Computed values

crystal, symmetry, method, ρλ along the worst axis [×10⁻¹⁶ Ω m²]
GaPdHf, "P6₃/mmc, No. 194", r2SCAN meta-GGA, 21.0
Ir₃Sr₂Ge, "R3̄m, No. 166", r2SCAN meta-GGA, 16.7